First-principles data

| Crystal | Space group | Case | Method | Result |
|---|---|---|---|---|
| Ni7Rh | Fm-3m | -2.4% biaxial (001) strain at constant perpendicular cell length | DFT (PBEsol) | nearest-neighbor distance averaged over all atoms 2.428 Å; minimum distance from Rh to its nearest neighbors 2.428 Å; longest Rh bond length in the first coordination shell 2.458 Å |
| PNS2Cl6 | Immm | - | GW (G0W0 from HSE06) | theoretical minimum direct energy gap 4.679 eV |